Simulation summary

## α-cristobalite SiO2(101) with 4.9 Si-CH3 per nm², etch step (*O)3Si(CH3) + HCl(g) → (*O)3SiCl + CH4(g) (HCl replacing CH3), 1.63 nm² cell
HSE06-D3(BJ)//r2SCAN+rVV10 results
computed band gap of the thin slab before the reaction step, including surface states: 7.36 eV
vacuum-referenced highest occupied eigenvalue of the slab prior to the step: -8.14 eV
slab conduction band minimum (CBM) including surface states, relative to vacuum, before reaction: -0.78 eV
computed thin-slab band gap including surface states at the transition state: 5.96 eV
computed post-step slab gap (thin slab, incl. surface states, free of gaseous products): 7.49 eV
highest occupied energy level of the slab relative to vacuum after the reaction step and removal of any gaseous product: -8.32 eV